Simulation summary

With transition-state theory on r2SCAN+rVV10, we obtain for the reaction O-H* + MoCl5 → O-MoCl4* + HCl at a full inhibitor layer of (dimethylamino)trimethylsilane (bound by SiMe3(NMe2) + H* → SiC3H9* + C2H7N; 2.5 per nm²), less one molecule per cell, on amorphous HfO2 with 6.7 OH per nm² (1.19 nm² cell, gas at 10 Pa) (remark: not checked against measurements; from a constrained structure, not a true saddle; one patch of a glass that a learned potential made; the true top may be higher; with estimated vibrations) a log10 of the net rate per site in s⁻¹ at 250 °C, ignoring competing reactions of -5.7, a log10 of the net rate per site in s⁻¹ at 400 °C, ignoring competing reactions of -1.5 and a log10 of the net rate per site in s⁻¹ at 550 °C, ignoring competing reactions of -0.5.

With transition-state theory on rev-vdW-DF2//r2SCAN+rVV10, we obtain for the reaction N-H* + Hf(NMe2)4 → N-Hf(NMe2)3* + HNMe2 (Hf(NMe2)4 = tetrakis(dimethylamido)hafnium) at a full inhibitor layer of trichloro(propyl)silane (bound by Si(nPr)Cl3 + H* → SiC3H7Cl2* + HCl; 2.6 per nm²), less one molecule per cell, on amorphous Si3N4 with 4.3 NH2 and 4.3 NH per nm² (1.16 nm² cell, gas at 10 Pa) (remark: not checked against measurements; its edge-sharing tetrahedra may be unusually reactive; one patch of a glass that a learned potential made; the slab has a lower form; with estimated vibrations) a log10 of the net rate per site in s⁻¹ at 150 °C, ignoring competing reactions of -17.0, a log10 of the net rate per site in s⁻¹ at 250 °C, ignoring competing reactions of -15.0 and a log10 of the net rate per site in s⁻¹ at 350 °C, ignoring competing reactions of -13.7.

Calculations on the reaction O-H* + MoCl5 → O-MoCl4* + HCl at a full inhibitor layer of trimethoxy(propyl)silane (bound by Si(nPr)(OMe)3 + H* → SiC5H13O2* + CH4O; 2.0 per nm²) on amorphous TiO2 with 4.1 OH per nm² (1.46 nm² cell, gas at 10 Pa) with transition-state theory on optB88-vdW//r2SCAN+rVV10 (remark: not checked against measurements; from a constrained structure, not a true saddle; one patch of a glass that a learned potential made; the separated products may be too high; with estimated vibrations) yield a log10 of the net rate per site in s⁻¹ at 250 °C, ignoring competing reactions of -1.0, a log10 of the net rate per site in s⁻¹ at 400 °C, ignoring competing reactions of -1.1 and a log10 of the net rate per site in s⁻¹ at 550 °C, ignoring competing reactions of -1.2.

With transition-state theory on r2SCAN+rVV10, we obtain for the reaction O-H* + BuCN → O-(BuCN·H)* (BuCN = pentanenitrile) on amorphous SiO2 with 4.1 OH per nm² (1.45 nm² cell, gas at 10 Pa) (remark: this method missed its lab check on sticking probabilities; a lower path may exist; one patch of a glass that a learned potential made; the product can fall back, so it assumes a further step that takes 1 s; the slab has a lower form) a log10 of the net rate per site in s⁻¹ at 150 °C, ignoring competing reactions of -10.1, a log10 of the net rate per site in s⁻¹ at 250 °C, ignoring competing reactions of -10.8, a log10 of the net rate per site in s⁻¹ at 350 °C, ignoring competing reactions of -11.4 and a log10 of the net rate per site in s⁻¹ at 450 °C, ignoring competing reactions of -11.8.

With transition-state theory on r2SCAN+rVV10, we obtain for the reaction Hf(OtBu)4 → Hf(OtBu)3* + OtBu* (Hf(OtBu)4 = tetrakis(tert-butoxo)hafnium) at a full inhibitor layer of butanethiol (bound by BuSH → C4H9* + S* + ½ H2; 2.7 per nm²) on clean W(110) (1.48 nm² supercell, gas pressure 10 Pa) (remark: not checked against measurements; the inhibitors move aside, over an unknown barrier; the product can fall back, so it assumes a further step that takes 1 s; with estimated vibrations) a log10 of the net rate per site in s⁻¹ at 150 °C, ignoring competing reactions of -36.8, a log10 of the net rate per site in s⁻¹ at 250 °C, ignoring competing reactions of -34.0 and a log10 of the net rate per site in s⁻¹ at 350 °C, ignoring competing reactions of -32.0.

With transition-state theory on r2SCAN+rVV10, we obtain for the reaction Ti(NMe2)4 → C8H23N4Ti* + H* (by C-H scission; Ti(NMe2)4 = tetrakis(dimethylamido)titanium) on clean Ru(0001) (1.01 nm² supercell, gas pressure 10 Pa) (remark: this method missed its lab check on sticking probabilities; crowded by its periodic images) a log10 of the net rate per site in s⁻¹ at 150 °C, ignoring competing reactions of 4.2, a log10 of the net rate per site in s⁻¹ at 250 °C, ignoring competing reactions of 4.2, a log10 of the net rate per site in s⁻¹ at 350 °C, ignoring competing reactions of 4.1 and a log10 of the net rate per site in s⁻¹ at 450 °C, ignoring competing reactions of 4.1.

Calculations on the reaction O-H* + Mo(NtBu)2(NMe2)2 → O-Mo(NtBu)2(NMe2)* + HNMe2 (Mo(NtBu)2(NMe2)2 = bis(tert-butylimido)bis(dimethylamido)molybdenum) at a full inhibitor layer of ethanol (bound by EtOH + OH* → C2H5O* + H2O; 5.4 per nm²) on amorphous Al2O3 with 7.2 OH per nm² (1.11 nm² cell, gas at 10 Pa) with transition-state theory on rev-vdW-DF2//r2SCAN+rVV10 (remark: not checked against measurements; a surface atom is drawn up, over an unknown barrier; an unconfirmed saddle; crowded by its periodic images; one patch of a glass that a learned potential made; the separated products may be too high; the slab has a lower form; with estimated vibrations) yield a log10 of the net rate per site in s⁻¹ at 150 °C, ignoring competing reactions of -30.3, a log10 of the net rate per site in s⁻¹ at 250 °C, ignoring competing reactions of -25.6 and a log10 of the net rate per site in s⁻¹ at 350 °C, ignoring competing reactions of -22.4.

With transition-state theory on rev-vdW-DF2//r2SCAN+rVV10, we obtain for the reaction [C4H9S]* + Ru(dmbd)(CO)3 → [C4H9S]Ru(dmbd)(CO)2* + CO (Ru(dmbd)(CO)3 = tricarbonyl(2,3-dimethylbutadiene)ruthenium) at a full inhibitor layer of butanethiol (bound by BuSH → C4H9S* + ½ H2; 5.6 per nm²), less one molecule per cell, on clean TiN(100) surface (1.78 nm² supercell, gas pressure 10 Pa) (remark: not checked against measurements; a spectator ligand has slipped on or left its metal; from a constrained structure, not a true saddle; its electronic state is in doubt; the reference layer relaxed to a lower form; the separated products may be too high; with estimated vibrations) a log10 of the net rate per site in s⁻¹ at 150 °C, ignoring competing reactions of -34.7, a log10 of the net rate per site in s⁻¹ at 250 °C, ignoring competing reactions of -28.7 and a log10 of the net rate per site in s⁻¹ at 350 °C, ignoring competing reactions of -24.7.

With transition-state theory on optB88-vdW//r2SCAN+rVV10, we obtain for the reaction Hf(OiPr)4 → Hf(OiPr)3* + OiPr* (Hf(OiPr)4 = tetraisopropoxohafnium) at a full inhibitor layer of acetylacetone (enol) (bound by Hacac → C5H7O2* + ½ H2; 2.7 per nm²), less one molecule per cell, on clean Cu(111) (1.48 nm² supercell, gas pressure 10 Pa) (remark: not checked against measurements; a product has no bond to the surface, and might desorb; from a constrained structure, not a true saddle; the inhibitors move aside, over an unknown barrier; the product can fall back, so it assumes a further step that takes 1 s; with estimated vibrations) a log10 of the net rate per site in s⁻¹ at 150 °C, ignoring competing reactions of -0.1, a log10 of the net rate per site in s⁻¹ at 250 °C, ignoring competing reactions of -0.9 and a log10 of the net rate per site in s⁻¹ at 350 °C, ignoring competing reactions of -1.4.

Calculations on the reaction HCOOH → O2CH* + H* (by O-H scission) on bare Mo(110) (1.12 nm² cell, gas at 10 Pa) with transition-state theory on rev-vdW-DF2//r2SCAN+rVV10 (remark: this method missed its lab check on sticking probabilities; with estimated vibrations) yield a log10 of the net rate per site in s⁻¹ at 150 °C, ignoring competing reactions of 4.6, a log10 of the net rate per site in s⁻¹ at 250 °C, ignoring competing reactions of 4.5, a log10 of the net rate per site in s⁻¹ at 350 °C, ignoring competing reactions of 4.5 and a log10 of the net rate per site in s⁻¹ at 450 °C, ignoring competing reactions of 4.5.